Crystal  Symmetry  Theory  Remark  Result  lab value
Fe2O3  Imm2  DFT-HSE06  -  calculated least direct gap 4.18 eV; density 3.29 g/cm³; energy above competing phases 81 meV/atom  Fe2O3 (corundum, R-3c): smallest direct gap 2.58 eV (photoelectrochemical spectral response); Fe2O3 (hematite, R-3c): density 5.27 g/cm³ (initial density before shock)
potassium indium telluride KInTe₂  I4/mcm  DFT-HSE06  -  calculated least direct gap 2.07 eV; calculated band gap with spin-orbit coupling 1.64 eV; density 4.79 g/cm³; energy above competing phases -64 meV/atom  -
Cl4 La2 O1  P2₁/m  DFT-HSE06  -  calculated least direct gap 5.09 eV  -
In3Ga4O9(AsO4)  R-3  DFT-HSE06  -  calculated least direct gap 2.78 eV; calculated band gap with spin-orbit coupling 2.56 eV  -
SrLu2Ga2OS6  P312  DFT-HSE06  -  calculated least direct gap 3.24 eV  -
Al2 Mg1 P4 Si1  Pmn2₁  DFT-HSE06  -  calculated least direct gap 2.70 eV  -
NaSiBO4  Cc  DFT-HSE06  -  calculated least direct gap 7.67 eV  -
O8 Si2 V3  P2₁/c  DFT-HSE06  -  calculated least direct gap 1.71 eV; density 3.94 g/cm³; energy above competing phases 55 meV/atom  -
Cd3 F4 O4 S1  P-3  HSE06+D3  -  calculated least direct gap 4.45 eV; calculated band gap with spin-orbit coupling 4.40 eV; density 5.42 g/cm³; energy above competing phases 43 meV/atom  -
lanthanum tungsten oxide La₆W₇O₃₀  R-3  r2SCAN+U  -  calculated least direct gap 3.74 eV  -
Mo3 Re3 Se2 Te6 Tl1  R3  r2SCAN+rVV10  -  calculated least direct gap 0.92 eV  -
Nd1 O1 Sb1 Zn1  P4/nmm  DFT-HSE06  4f levels left out  calculated least direct gap 0.86 eV  -
Ag2HgSiTe4  I-4  r2SCAN+rVV10  -  calculated least direct gap 0.71 eV  -
chalcopyrite BeSiN2  I-42d  DFT-HSE06  -  calculated least direct gap 4.88 eV; density 3.27 g/cm³  BeSiN2 (wurtzite, P63mc): density 3.12 g/cm³ (pycnometric)
yttrium ruthenate pyrochlore  -  DFT-HSE06  -  calculated least direct gap 1.79 eV  -
Ba2BiV2O7(PO4)  P21/c  DFT-r2SCAN  -  calculated least direct gap 3.49 eV  -
Ag3 S6 Sb2 Sc1  R3  DFT-HSE06  -  calculated least direct gap 2.37 eV  -
Ba1 Cu1 Rb1 Se4 Sn1  I-4  DFT-HSE06  -  calculated least direct gap 1.63 eV; density 4.87 g/cm³  -
strontium calcium tin selenide Sr₆Ca₃Sn₇Se₁₆  Pm-3n  DFT-HSE06  -  calculated least direct gap 0.60 eV  -
PbTiO₃ (lead titanate)  R-3  DFT-r2SCAN  -  calculated least direct gap 2.94 eV  -
B3 Li1 Na1 Si1  R-3m  DFT-HSE06  -  calculated least direct gap 2.16 eV  -
GeS₂ (germanium disulfide)  I-4  DFT-HSE06  -  calculated least direct gap 3.72 eV  -
Nb6Si2O11  P-3m1  DFT-HSE06  -  calculated least direct gap 0.80 eV  -
Ag1 Bi2 O10 Ta1 Te2  P-1  DFT-HSE06  -  calculated least direct gap 3.76 eV; density 7.83 g/cm³  -
Si (silicon)  C2/m  DFT-HSE06  -  calculated least direct gap 0.53 eV  Si (phase not stated): smallest direct gap 3.4 eV (4.2 K, at the Γ point)
Cu1 Ge1 P14  P-1  DFT-HSE06  -  calculated least direct gap 1.86 eV; calculated band gap with spin-orbit coupling 1.86 eV  -
magnesium tin oxide MgSn₂O₃  Pnma  DFT-HSE06  -  calculated least direct gap 2.04 eV; calculated band gap with spin-orbit coupling 1.61 eV  -
Sr4Bi2S7  R-3m  HSE06+D3  -  calculated least direct gap 1.68 eV; calculated band gap with spin-orbit coupling 1.05 eV; density 4.95 g/cm³; energy above competing phases 47 meV/atom  -
SrLaAlVO6  I-4  r2SCAN+U  -  calculated least direct gap 0.98 eV  -
Cs6Sb2Se7  P-1  HSE06+D3  -  calculated least direct gap 2.09 eV; calculated band gap with spin-orbit coupling 2.04 eV; density 4.49 g/cm³; energy above competing phases 19 meV/atom  -
MgGa2Te2Se2  C2  DFT-HSE06  -  calculated least direct gap 2.39 eV; calculated band gap with spin-orbit coupling 2.21 eV  -
zinc aluminum sulfide Zn₂Al₂S₅  P2₁  DFT-HSE06  -  calculated least direct gap 4.28 eV  -